Computed values

## orthorhombic Ga1 S5 Sc1 Sr2 (space group Cmc2<sub>1</sub>)
r2SCAN shifted to the HSE06 gap results
refractive index along the a axis at 589 nm: 2.46
index of refraction for b-polarized light (589 nm): 2.40
index of refraction along c at a wavelength of 589 nm: 2.41